Calculated properties

Calculations on the etch step (*Si)(*SiH)2SiH + H2O(g) + H2O(g) → (*SiH)2SiH(OH) + *SiH + H2O(g) (H2O breaking the Si-Si back bond, with a second H2O as the proton's relay) on H-covered Si(110) with one adatom bound to each topmost Si (simulation cell of 1.25 nm²) with RPBE//r2SCAN+rVV10 (remark: not checked against measurements) yield a total binding energy of the two coadsorbed reactants relative to the free molecules and surface (negative if bound) of -0.07 eV, an energy of reaction for infinitely separated reactants and products of 0.17 eV, a reaction energy E<sub>rxn</sub> (separated reactants to separated products, best of the sites sampled) of 0.05 eV, an E(adsorbed products) − E(separated reactants) of 0.03 eV and an energy required to desorb the volatile reaction product of 0.14 eV. With HSE06 (relaxed in HSE06), we obtain for a-In-Zn-O (In:Zn = 1:5) containing an O_i defect (site adopting a peroxide structure at charge 0, where one O sits 2.16 and 2.21 Å from two In and the other 1.97 and 2.00 Å from two Zn) (remark: a learned potential made the glass; not checked against measurements, and a related check on crystals missed; one site in one model; includes a lasting rearrangement of the glass; a lower form of another sort isn't counted) a (-/0) acceptor level below the conduction band of 0.65 eV and a (-/0) acceptor level above the valence band of 1.36 eV. Calculations on an O atom (of a hydroxyl; neighbours Ga at 2.07 Å (which has 5 O), In at 2.12 Å (4 O); H at 0.979 Å; 0.98 Å from the defect) at interstitial H (charge +1; as a hydroxyl; nearest metals Ga at 2.5 Å, In at 2.6 Å, In at 2.7 Å, Ga at 2.9 Å and Zn at 3.0 Å) in amorphous 1:1:2 indium-gallium-zinc oxide (spectrum broadened by 1 eV, photon energies calibrated using the experimental ZnO peak) with LAK with a full core hole on r2SCAN geometries (remark: such values missed their lab check; a learned potential made the glass) yield a leading-edge position of the O K-edge XAS at σ<sub>abs</sub> = 0.25 Mb of 532.83 eV, an E<sub>centroid</sub> (O K-edge XAS, 528–548 eV) of 539.11 eV, a location of the 1st of 2 maxima in the O K-edge absorption cross-section of 536.7 eV and an energy of the 2nd of 2 peaks in the O K-edge XANES of 540.7 eV. With DFT-PBEsol, we obtain for the band of the Mo-O stretch of O bonded to Mo (the higher in wavenumber of 2 such; one mode per cell) at the reacting site after the step S-H* + MoO2Cl2 → S-MoO2Cl* + HCl on fully passivated Ge(100)-2×1 with one SH on each dimer atom along one side of the row and one H on each along the other (in-plane cell area of 1.3 nm²) (remark: not checked against measurements; the product may have lower forms) an integrated IR absorption intensity per cell, polarised along the surface normal of 38 km/mol. Calculations on an O atom (bonded to 2 In and 2 Ga at 1.84 to 2.50 Å) in amorphous 4:1:1 indium-gallium-zinc oxide (quenched sample no. 6, free of defects) with r2SCAN with semicore states (remark: such values missed their lab check; a learned potential made the glass; the sign means little, as η is near 1) yield a C_Q(¹⁷O) of 3.60 MHz. Calculations on an O atom (bonded to 3 In and 1 Zn; 2.37 Å from the defect) at an O vacancy with one H 3.4 Å away (charge -1; as H on metal; the missing O was bonded to 2 In, 1 Ga and 1 Zn; the metals nearest to the vacant site are In at 1.9 Å, In at 1.9 Å, In at 2.5 Å, Zn at 2.5 Å and Ga at 3.3 Å) in amorphous 3:1:1 indium-gallium-zinc oxide with DFT-r2SCAN (remark: not checked against measurements; a learned potential made the glass; metals trap two of the electrons, and in HSE06 such forms are almost never as stable as charge +1; without the cell's charged background, about 0.2 eV higher per unit of positive charge; with the core hole its sign may differ) yield an O 1s binding energy shift in the initial-state approximation, relative to the O mean in the pristine film of -0.55 eV and an initial-state oxygen 1s core-electron binding energy minus that of the same atom without the defect of -0.44 eV. With r2SCAN ΔSCF on r2SCAN+rVV10 geometries, we obtain for an O atom (bonded to C and Ta; accepting 2 H bonds from O; one of 5 alike) of intact adsorbed Ta(OEt)5 on α-Al<sub>2</sub>O<sub>3</sub> (0001) (hydroxylated, bridging OH: 15.3 nm⁻²) (areal coverage of 0.73 per square nanometer) (remark: its lab check passed, but had no case like this) a BE(O 1s) relative to E<sub>vac</sub> of the surface prior to adsorption (single-line experimental calibration) of 535.70 eV, a ΔBE(O 1s) vs. the substrate peak of 1.46 eV, an initial-state O 1s chemical shift referenced to the substrate signal of 1.66 eV and a relaxation contribution to the O 1s chemical shift with respect to the substrate peak of -0.20 eV. With DFT-r2SCAN, we obtain for Ga incorporated on the Sn sublattice neighboring N incorporated on the O sublattice in rutile tin(IV) oxide (charge +4, C1 symmetry, local vibrational mode: the highest of 4 found about its light atoms) (remark: its lab check passed, but had no case like this) a harmonic vibrational frequency of 1273 cm-1, a harmonic vibrational frequency with the defect's ¹⁴N replaced by ¹⁵N of 1251 cm-1 and an ω<sub>harm</sub> (¹⁶O→¹⁸O, one O at 1.26 Å from defect N) of 1251 cm-1. With DFT-r2SCAN, we obtain for the 12 O atoms (those within 4 Å of the defect) at an O vacancy holding one H (charge +1; as H on metal; the missing O was bonded to 1 In, 1 Ga and 2 Zn; nearest metals In at 2.0 Å, Zn at 2.1 Å, Zn at 2.3 Å, Ga at 2.5 Å and In at 3.6 Å) in amorphous 3:2:1 indium-gallium-zinc oxide (remark: not checked against measurements; a learned potential made the glass; includes a lasting rearrangement of the glass; without the cell's charged background, about 0.2 eV higher per unit of positive charge) a site-averaged initial-state O 1s CLBE shift relative to the same sites without the defect of 0.10 eV. Calculations on the recoil ejection of ZrF from the surface of ZrO<sub>2</sub>(-111) (monoclinic, fluorinated, 18.0 F/nm²) (collective outward surface-normal recoil of 17.5 eV on ZrF with its co-shared ligands, 3 Zr-O, 3 Zr-F and 1 F-Zr substrate bonds, Zr 2.30 Å below the highest atom, 1.33 nm² cell, 0 K, one trajectory, ejecta = kicked atoms and ligands that came along, less those that separated) with r2SCAN molecular dynamics (remark: may be off, as the trajectory didn't conserve energy well) yield a force pulling the departing fragment back at t = 94.34 fs of 1.66 eV/Å, a force pulling the departing fragment back at t = 121.93 fs of 1.13 eV/Å, a force pulling the departing fragment back at t = 156.41 fs of 1.68 eV/Å, a force pulling the departing fragment back at t = 216.1 fs of -0.17 eV/Å, a force pulling the departing fragment back at t = 278.72 fs of 0.11 eV/Å and a force pulling the departing fragment back at t = 326.72 fs of -0.04 eV/Å. Calculations on the transition state of sulfur in-diffusion at the (10-10) surface of ruthenium (areal density 1.4 S nm⁻², hop between the lowest-energy on-surface site and the lowest-energy site 2.15–4.3 Å beneath the surface) with rev-vdW-DF2 (remark: the saddle leads to a state with a displaced host atom) yield a z(S) − z(top atoms of clean surface) of -3.22 Å, a nearest S–Ru separation of 2.09 Å and a Bader charge on S of -0.38 e. With DFT-r2SCAN, we obtain for Co incorporated on the Al sublattice in rhombohedral lanthanum aluminum oxide (charge 0, atom: O with 1 Al at 1.92 Å, 1 Co at 1.92 Å and 4 La at 2.48 to 2.87 Å, 1.9 Å from the defect) a ground-state q<sub>Bader</sub>(O) of -1.37 e and a Bader charge difference Δq of O (defective minus pristine crystal) of 0.18 e. With PBEsol ΔSCF on r2SCAN+rVV10 geometries, we obtain for a Co atom (in C8H17CoN2; bonded to 2 N, and to 2 O of the surface) of the adsorbed product of the step O-H* + Co(iPr-amd)2 → O-Co(iPr-amd)* + HiPr-amd (iPr-amd = N,N'-diisopropylacetamidinato) on α-cristobalite SiO2(101) with 4.9 single silanols per nm² (coverage 0.61 per nm²) (remark: its lab check passed, but had no case like this; its calibration, in a metal, may not carry over; the product may have lower forms; less sure, as electrons probably drifted into a level that the hole pulls down; about the mean of a spin-split line; functionals disagree widely; less sure for a transition metal in a compound) a BE(Co 2p3/2) relative to E<sub>vac</sub> of the surface prior to adsorption (single-line experimental calibration) of 785.62 eV. Calculations on Ca incorporated on the Hf sublattice neighboring the H interstitial in monoclinic hafnium dioxide (P2<sub>1</sub>/c, monoclinic) (net magnetization 1 μB (q = 0), 0 μB (q = -1)) with DFT-HSE06 (remark: one charge is never the lowest (negative U)) yield a ΔQ (0/-1) of 3.39 amu^½ Å and a maximum ionic displacement between the 0 and -1 charge states of 0.28 Å. With DFT-r2SCAN, we obtain for an O vacancy with added 2 H near the interface of Al2O3 on GaN(0001) (4.8 Å into the amorphous Al2O3 from interface 1, the Ga face, (0001), of GaN against Al2O3) (remark: one site in one model; not checked against measurements) a binding energy (positive if bound) relative to 2 separate atoms of interstitial H 5.1 Å into the amorphous Al2O3 (Fermi level at the CBM of GaN) of 0.70 eV. Calculations on the etch step F2(g) → F (on 1 As) + F (on 1 Ga) (F2 breaking its F-F bond) on clean GaAs(110) (simulation cell of 1.35 nm²) with HSE06-D3(BJ)//r2SCAN+rVV10 (remark: its k-points omit Γ, so the gap may be too wide) yield a calculated band gap of the thin slab before the reaction step, including surface states of 2.03 eV, an E<sub>HOMO</sub> (slab, before reaction, vs. vacuum) of -5.70 eV, a lowest unoccupied level of the slab relative to the vacuum level before reaction of -3.67 eV and a calculated bandgap of the thin slab with surface states in the adsorbed-product configuration of 2.06 eV.